First-principles data

bare, unpassivated (-111) surface of the monoclinic polymorph of ZrO2, surface Zr atom (bonded to 6 O, and to Cl of the adsorbate; 0.8 Å below the adsorbate-free surface's top heavy atom; one of 2 alike) beside reacted SiMe3Cl (split into C3H9Si (on O) and Cl (on Zr)), coverage 0.75 per nm² by HSE06 ΔSCF on r²SCAN+rVV10 geometries (remark: its lab check passed, but had no case like this; its calibration, in a metal, may not carry over; other products may be lower; less sure for a transition metal in a compound) -> Zr 3d5/2 XPS binding energy referred to the vacuum level of the surface before adsorption and calibrated to a single measured peak 186.72 eV